Computed values

Compound & System & Functional & Remark & Result \\
\hline
reaction Ru(Cp)* → Ru* + (Cp)* on Ru(10-15) & - & rev-vdW-DF2 & this method missed its lab check & activation barrier from the adsorbed reactant 1.04 eV \\
decomposition of adsorbed AlH(CH$_{3}$)Cl to adsorbed AlHCl and adsorbed CH$_{3}$ on Al/Ir-terminated IrAl(110) & - & r²SCAN+rVV10//rev-vdW-DF2 & the same calculation in rev-vdW-DF2 missed its lab check; a bond is so stretched that an adsorbate may be little more than its pieces & activation barrier from the adsorbed reactant 0.73 eV \\
the reaction CH3CH* → CH3C* + H* on Si-terminated CoSi2(111) & - & optB88-vdW//rev-vdW-DF2 & the same calculation in rev-vdW-DF2 missed its lab check & activation barrier from the adsorbed reactant 1.44 eV \\
reaction Mo(C6H6)2* → Mo(cyclo[CCHCHCHCHCH])(C6H6)* + H* on Mo/N-terminated β-Mo2N(001) & - & r²SCAN+rVV10//rev-vdW-DF2 & the same calculation in rev-vdW-DF2 missed its lab check & activation barrier from the adsorbed reactant 0.28 eV; energy of the transition state relative to the gas-phase reactant -1.64 eV \\
the reaction CCHCHC(O)CHC* → CCHC(O)CHCC* + H* on Mo(110) & - & RPBE//rev-vdW-DF2 & - & activation barrier from the adsorbed reactant 0.94 eV \\
surface step NO(ads) → N(ads) + O(ads) on C54-phase TiSi$_{2}$(111) with Si termination & - & r²SCAN+rVV10//rev-vdW-DF2 & the same calculation in rev-vdW-DF2 missed its lab check & activation barrier from the adsorbed reactant 0.10 eV \\
AlHF* dissociation to AlH* + F* at the (111) surface of rhodium & - & rev-vdW-DF2 & this method missed its lab check; a bond is so stretched that an adsorbate may be little more than its pieces & activation barrier from the adsorbed reactant 2.34 eV \\
the reaction SiN(C(CH3)(NCH3))(CH3)* → Me-amd* + Si* on Cu(111) & Me-amd: N,N'-dimethylacetamidinate & r²SCAN+rVV10//rev-vdW-DF2 & the same calculation in rev-vdW-DF2 missed its lab check & activation barrier from the adsorbed reactant 0.63 eV \\
Ru(C$_{6}$H$_{6}$)* dissociation to Ru* + C$_{6}$H$_{6}$* over Al-terminated RuAl(100) & - & r²SCAN+rVV10//rev-vdW-DF2 & the same calculation in rev-vdW-DF2 missed its lab check; only an estimate, as no saddle converged & activation barrier from the adsorbed reactant 2.41 eV \\
SiH$_{3}$OC(CH$_{3}$)(CHC(CH$_{3}$)(O))(a) fragmentation to acac(a) + SiH$_{3}$(a) on (011)-oriented, Si-terminated RhSi (MnP type, axes chosen so that b < a < c) & acac: acetylacetonate & rev-vdW-DF2 & this method missed its lab check; a lower, chelated state may have been missed; DFT didn't follow the whole path & activation barrier from the adsorbed reactant 0.79 eV \\
the reaction Al(C2H5)2(Cp)* → Al(C2H5)(Cp)* + C2H5* on Al/Ni-terminated NiAl(110) & - & rev-vdW-DF2 & this method missed its lab check & activation barrier from the adsorbed reactant 0.34 eV; energy of the transition state relative to the gas-phase reactant -1.01 eV \\
the reaction CH3NH2* → CH2NH2* + H* on Si-terminated IrSi(011) (axes b < a < c) & - & rev-vdW-DF2 & this method missed its lab check & activation barrier from the adsorbed reactant 1.56 eV; energy of the transition state relative to the gas-phase reactant -0.01 eV \\
the reaction Ti(N(CH3)2)2Cl* → Ti(N(CH3)2)Cl* + N(CH3)2* on Al-terminated Al3Ti(110) & - & RPBE//rev-vdW-DF2 & - & activation barrier from the adsorbed reactant 0.74 eV \\
the reaction cyclo[C(CH2CH3)(SiH2)CHCHCHCH]* → (EtCp)* + SiH2* on Ru/Si-terminated CsCl-type RuSi(110) & - & RPBE//rev-vdW-DF2 & - & activation barrier from the adsorbed reactant 0.71 eV \\
the reaction SiH2CH3* → SiHCH3* + H* on Si-terminated Mo3Si(110) & - & r²SCAN+rVV10//rev-vdW-DF2 & the same calculation in rev-vdW-DF2 missed its lab check; the top lies below the separated reactants or products & activation barrier from the adsorbed reactant 0.12 eV \\
Ir(CH$_{2}$CHCHCH$_{2}$)* dissociation to Ir(CH$_{2}$CHCCH$_{2}$)* + H* at the (211) surface of iridium & - & r²SCAN+rVV10//rev-vdW-DF2 & the same calculation in rev-vdW-DF2 missed its lab check & activation barrier from the adsorbed reactant 0.71 eV \\
SiHCl$_{3}$* dissociation to SiCl$_{3}$* + H* at the (111) surface of nickel & - & optB88-vdW//rev-vdW-DF2 & the same calculation in rev-vdW-DF2 missed its lab check; the path may rise further; it probably has a faster way to split; only an estimate, as no saddle converged; further bonds break past the saddle & activation barrier from the adsorbed reactant 0.26 eV; energy of the transition state relative to the gas-phase reactant -0.30 eV \\
formation of cyclo[CCHCHCHCHCH]* and H* from cyclo[CCHCH$_{2}$CHCHCH]* on the Co(0001) facet & - & r²SCAN+rVV10//rev-vdW-DF2 & the same calculation in rev-vdW-DF2 missed its lab check & activation barrier from the adsorbed reactant 0.58 eV \\
reaction Ta(N(CH3)2)4(NH)* → Ta(N(CH3)2)4N* + H* on N-terminated ε-TaN(10-11) & - & optB88-vdW//rev-vdW-DF2 & the same calculation in rev-vdW-DF2 missed its lab check & activation barrier from the adsorbed reactant 0.72 eV \\
CH$_{3}$C(C)CH(ads) → CH$_{3}$CC(ads) + CH(ads) on W(110) & - & rev-vdW-DF2 & this method missed its lab check & activation barrier from the adsorbed reactant 0.39 eV \\
decomposition of chemisorbed or physisorbed Ti(NH)Br to surface-bound Ti(NH) and Br on N/Ti-terminated TiN(100) & - & rev-vdW-DF2 & this method missed its lab check; the top lies below the separated reactants or products & activation barrier from the adsorbed reactant 1.29 eV \\
cleavage of hydrogen from surface-bound CH$_{2}$CH, with CH$_{2}$C and H both staying adsorbed, on Mo$_{5}$Si$_{3}$(110) terminated by silicon & - & RPBE//rev-vdW-DF2 & the barrier may be too low, as DFT didn't follow the whole path & activation barrier from the adsorbed reactant 0.87 eV \\
surface reaction AlClF* → AlCl* + F* on the Al-terminated γ-TiAl(110) surface & - & optB88-vdW//rev-vdW-DF2 & the same calculation in rev-vdW-DF2 missed its lab check & activation barrier from the adsorbed reactant 0.57 eV \\
SiI$_{2}$N(CH$_{3}$)$_{2}$(a) → N(CH$_{3}$)$_{2}$(a) + SiI$_{2}$(a) at the Si-terminated MoSi$_{2}$(112) surface, tetragonal polymorph & - & optB88-vdW//rev-vdW-DF2 & the same calculation in rev-vdW-DF2 missed its lab check & activation barrier from the adsorbed reactant 0.19 eV \\